bulk Ge (Fd-3m) containing As_Ge defects at a site fraction of 0.781% (3.4×10²⁰ cm⁻³), neutral dopants on a regular lattice, r2SCAN cell of the dopant-free crystal, SOC off, L valley used for the CBM by LAK on r²SCAN geometries (remark: not checked against measurements) -> band velocity relative to the undoped band's (corrected for the array's band folding, at the Fermi surface) 1.01, spectral weight kept by the unfolded band (at the Fermi surface) 96 %, share of the band on As (at the Fermi surface) 5.6 %, share of the band on the replaced atom before doping (at the Fermi surface) 0.8 %
gas-phase reaction Si(CH2Ph)(OMe)3 → Si(OMe)3 + CH2Ph by ωB97M(2)//PBE0-D3(BJ) -> bond dissociation enthalpy at 298 K 361.8 kJ/mol
gaseous Ni(dmamp)⁻, triplet, anion of: (1-dimethylamino-2-methyl-2-propoxo)nickel by r²SCAN-D4//ωB97X-D3(BJ) (remark: the singlet is spin-contaminated, so the true gap is probably about twice this; a ground state's spin is unsure) -> electronic energy of the singlet relative to the triplet 0.30 eV
gaseous Hf(C11H19O2)4 (C11H19O2 has SMILES CC(C)C(=O)C=C([O-])CC(C)(C)C), from the crystal with space group C2/c, 2 formula units per primitive cell by rev-vdW-DF2 -> dipole moment 0.30 D, lowest harmonic wavenumber 6 cm-1, mean Hf-O bond length 2.175 Å